First-principles data

We ran r²SCAN on the nitrogen-vacancy–hydrogen complex near the interface of Si₃N₄-capped polar Al₀.₂₅Ga₀.₇₅N (interface 2 between Al₀.₂₅Ga₀.₇₅N (N face, (0001̄)) and amorphous Si₃N₄, 1.4 Å into the Si₃N₄) (remark: one site in one model; the passivant doesn't stay bonded at the defect; its depth differs with its charge; not checked against measurements) and found that its binding energy of H referenced to interstitial H (5.7 Å into the amorphous Si₃N₄), Fermi energy at the VBM of Al₀.₂₅Ga₀.₇₅N, positive = bound is 1.25 eV.